Calculations on Ba4SbTeI2 (space group P2/m) with r²SCAN+rVV10 yield a distance between the nearest barium and antimony atoms of 3.38 Å, a distance between the nearest barium and tellurium atoms of 3.45 Å and a distance between the nearest barium and iodine atoms of 3.59 Å.
Calculations on TiV2Te6 (space group P-1) with r²SCAN+rVV10 yield an E_f of -0.57 eV atom⁻¹.
Calculations on La2Pd6AsP (space group Pmmn) with r2SCAN meta-GGA yield an E_f of -0.89 eV atom⁻¹.
Calculations on Cu3ZnV4O14 (space group P1) with r²SCAN+U yield a distance between the nearest vanadium and oxygen atoms of 1.65 Å, a distance between the nearest copper and oxygen atoms of 1.91 Å and a distance between the nearest zinc and oxygen atoms of 1.98 Å.
With r2SCAN meta-GGA, we obtain for YbCoIn5 (space group P4/mmm) a real part of the dielectric function at 633 nm of -8.3 and an ε2 at 633 nm of 36.
With r2SCAN meta-GGA, we obtain for Sr5CaAl2O8F2 (space group Fmm2) an average electron effective mass of 0.44 mₑ.
Calculations on Sc5CP2 (space group Pbam) with r2SCAN meta-GGA yield a computed Eg of 0.00 eV.
Calculations on La2Pt6SiB (space group I4mm) with r2SCAN meta-GGA yield a ρλ figure of merit along the worst transport axis of 25.3 ×10⁻¹⁶ Ω m².
Calculations on Cs2CeBi2S6 (space group C2/m) with r²SCAN + spin-orbit coupling yield a spin splitting of the valence band of 0.00 meV, a valence-band spin-splitting coefficient α of 0.00 eV Å, an energy separation of the spin-split conduction bands of 0.00 meV and a conduction-band spin-splitting coefficient α of 0.00 eV Å.
With r2SCAN meta-GGA, we obtain for Zr2VRh (space group P4/mmm) a real part of the dielectric function at 633 nm of -2.6 and an ε2 at 633 nm of 23.
With r²SCAN+rVV10, we obtain for La8CN3 (space group C2/m) a stiffness coefficient c46 of 2.6 GPa.
With r2SCAN meta-GGA, we obtain for Hf3Ni4Si2 (space group P-62m) a PDOS(EF) of hafnium 5d orbitals per eV per atom of Hf of 0.77, a PDOS(EF) of nickel 3d orbitals per eV per atom of Ni of 0.93 and a PDOS(EF) of silicon 3p orbitals per eV per atom of Si of 0.41.
Calculations on Na3CoSc3O8 (space group R-3m) with r²SCAN+U shifted to the HSE06 gap yield a long-wavelength refractive index of 1.99, an ε∞ of 3.95, a refractive index at a wavelength of 589 nm of 2.07, an optical anisotropy Δn in the long-wavelength limit of 0.198, a Δn at 589 nm of 0.239 and an Abbe value of 14.
Calculations on RaAgF4 (space group I4/mcm) with r2SCAN meta-GGA yield an AFM–PM transition temperature TN of 3.6 K, a magnetic transition temperature from mean-field theory (MFT) of 5.4 K, a Weiss constant θ of -8.0 K, an energy span of the magnon dispersion of 4.4 meV, a spin-wave velocity vsw (maximum) of 3.1 km s⁻¹ and a minimum spin-wave velocity of 1.1 km s⁻¹.
With r2SCAN meta-GGA, we obtain for CuV2O6 (space group C2/c) a stiffness coefficient c11 of 153 GPa, a stiffness coefficient c12 of 59.9 GPa, a stiffness coefficient c13 of 46.9 GPa, a stiffness coefficient c22 of 90.1 GPa, a stiffness coefficient c23 of 41.2 GPa and a stiffness coefficient c33 of 110 GPa.
With r2SCAN meta-GGA, we obtain for K4Ni(N3)6·2H2O (space group P-1) an EFG Vzz (Ni) of 0.86 ×10²¹ V/m², an electric field gradient asymmetry η at the nickel nucleus of 0.84, an absolute value of eQV_zz/h at the nickel nucleus of 3.36 MHz and a highest zero-field quadrupole resonance frequency of the Ni nuclei of 1.87 MHz.